- NiTa2O6 (P42/mnm), Ti substituting for Ni, 1 in 4: HSE06 computed energy separation between the highest filled and lowest empty states 0.000 eV, total magnetic moment per cell 6 μ_B, largest single-site spin moment (m_max) 1.750 μ_B
- Mo2S3Se (P-6m2), neutral Mo self-interstitial (Mo_i), 36-atom cell: r2SCAN+rVV10 computed energy separation between the highest filled and lowest empty states 0.000 eV
- Cu2HgSiSe4 (I-42m), neutral Hg self-interstitial (Hg_i), 32-atom cell: N12 computed energy separation between the highest filled and lowest empty states 0.000 eV
- CuN3C3H4Cl (P-1), neutral Cu self-interstitial (Cu_i), 24-atom cell: r2SCAN0 computed energy separation between the highest filled and lowest empty states 2.296 eV, total magnetic moment per cell 1 μ_B, largest single-site spin moment (m_max) 0.291 μ_B